We ran PBEsol on KMgScN₂ (P4̄m2) (+2.4% uniaxial strain along [001]) and found that its lowest q = 0 optical phonon frequency ν_opt (minus sign if imaginary) is 46.65 1/cm.

When MgCuO₂ (R3̄m) is calculated with PBE, the lowest q = 0 optical phonon frequency ν_opt (minus sign if imaginary) is 184.8 1/cm.

When a 2D sheet of gallium telluride (+1.5% biaxial strain in its plane) is calculated with PBEsol, the lowest q = 0 optical phonon frequency ν_opt (minus sign if imaginary) is 40.19 1/cm.

When SnBi (I4̄m2) (+1.2% biaxial strain in the (100) plane) is calculated with PBE, the lowest q = 0 optical phonon frequency ν_opt (minus sign if imaginary) is 37.26 1/cm.